DFT results

Formula  Symmetry  Method  Result
YPt9Sb2  P4/mmm  DFT-r2SCAN  Pt–Sb nearest-neighbor distance 2.81 Å; Pt–Pt nearest-neighbor distance 2.83 Å; Y–Pt nearest-neighbor distance 2.88 Å
TiMnRh₂  P4/mmm  DFT-r2SCAN  Ti–Rh nearest-neighbor distance 2.63 Å; Mn–Rh nearest-neighbor distance 2.69 Å
Ag₂Au₈Ge  P4/mmm  DFT-r2SCAN  Au–Ge nearest-neighbor distance 2.65 Å; Au–Au nearest-neighbor distance 2.90 Å; Ag–Au nearest-neighbor distance 2.91 Å
Y₂ScAs₃  I4/mmm  DFT-r2SCAN  Sc–As nearest-neighbor distance 2.78 Å; Y–As nearest-neighbor distance 2.84 Å
NiAlSn  F4̄3m  DFT-r2SCAN  Ni–Al nearest-neighbor distance 2.55 Å; Ni–Sn nearest-neighbor distance 2.55 Å
Sc₃AgN  I4/mcm  DFT-r2SCAN  Sc–N nearest-neighbor distance 2.23 Å; Sc–Ag nearest-neighbor distance 2.85 Å
C28H37N3O9  P1  r2SCAN+rVV10  H–O nearest-neighbor distance 0.97 Å; H–N nearest-neighbor distance 1.01 Å; C–H nearest-neighbor distance 1.08 Å; C–O nearest-neighbor distance 1.22 Å; C–N nearest-neighbor distance 1.34 Å; C–C nearest-neighbor distance 1.38 Å
TaV₂Sn  P4/mmm  DFT-r2SCAN  Ta–V nearest-neighbor distance 2.75 Å; V–Sn nearest-neighbor distance 2.86 Å
Zn₂PdCl₈  C2/m  r2SCAN+rVV10  Zn–Cl nearest-neighbor distance 2.18 Å; Pd–Cl nearest-neighbor distance 2.34 Å
LaMgCo2Ge2  P4mm  DFT-r2SCAN  Co–Ge nearest-neighbor distance 2.35 Å; Mg–Co nearest-neighbor distance 2.74 Å; La–Co nearest-neighbor distance 3.06 Å
Ca4SiBi  C2/c  DFT-r2SCAN  Ca–Si nearest-neighbor distance 3.04 Å; Ca–Bi nearest-neighbor distance 3.31 Å
α-P₄S₇  -  r2SCAN+rVV10  P–S nearest-neighbor distance 1.93 Å
ZrIr3  P63/mmc  DFT-r2SCAN  Ir–Ir nearest-neighbor distance 2.73 Å; Zr–Ir nearest-neighbor distance 2.82 Å
Mg₈Pd₂In  C2/m  DFT-r2SCAN  Mg–Pd nearest-neighbor distance 2.60 Å; Mg–In nearest-neighbor distance 3.00 Å
C₉H₈N₃O₅SV  P2₁/m  r2SCAN+rVV10  O–H nearest-neighbor distance 0.99 Å; C–H nearest-neighbor distance 1.08 Å; N–N nearest-neighbor distance 1.30 Å; C–O nearest-neighbor distance 1.31 Å; C–N nearest-neighbor distance 1.34 Å; V–O nearest-neighbor distance 1.62 Å
MnSe  Amm2  DFT-r2SCAN  Mn–Se nearest-neighbor distance 2.48 Å
Zn₄MnS₅  Cm  DFT-r2SCAN  Zn–S nearest-neighbor distance 2.33 Å; Mn–S nearest-neighbor distance 2.38 Å
MgIn4Bi  Cmcm  DFT-r2SCAN  In–In nearest-neighbor distance 2.98 Å; Mg–In nearest-neighbor distance 3.16 Å; Mg–Bi nearest-neighbor distance 3.27 Å
Ge2TeI2  R-3m  r2SCAN+rVV10  Ge–Te nearest-neighbor distance 2.97 Å; Ge–I nearest-neighbor distance 3.01 Å
Ba₃Ni₂Al₂  Pbcm  DFT-r2SCAN  Ni–Al nearest-neighbor distance 2.51 Å; Ba–Ni nearest-neighbor distance 2.91 Å; Ba–Al nearest-neighbor distance 3.15 Å
BaRh2Cu  R3m  DFT-r2SCAN  Rh–Rh nearest-neighbor distance 2.52 Å; Rh–Cu nearest-neighbor distance 2.56 Å; Ba–Rh nearest-neighbor distance 3.02 Å
Pd₈CuP₂  C2/m  DFT-r2SCAN  Pd–P nearest-neighbor distance 2.33 Å; Pd–Cu nearest-neighbor distance 2.57 Å
La3ScIn4  P4/mmm  DFT-r2SCAN  Sc–In nearest-neighbor distance 3.11 Å; La–In nearest-neighbor distance 3.41 Å
C₁₂H₁₂N₂O₂S  P1̄  r2SCAN+rVV10  H–O nearest-neighbor distance 1.02 Å; C–H nearest-neighbor distance 1.08 Å; C–O nearest-neighbor distance 1.22 Å; C–N nearest-neighbor distance 1.33 Å; C–C nearest-neighbor distance 1.37 Å; C–S nearest-neighbor distance 1.70 Å